First-principles data

| crystal | system | theory | remark | Bader charge on H [e] |
|---|---|---|---|---|
| an O vacancy holding one H in amorphous InGaZnO4 (cooled at 270 K/ps) | charge 0, with H bonded to Ga at 1.62 Å, Zn at 2.09 Å, In at 2.30 Å, and 2.63 Å from the nearest O | DFT-r2SCAN | a learned potential made the glass | -0.46 |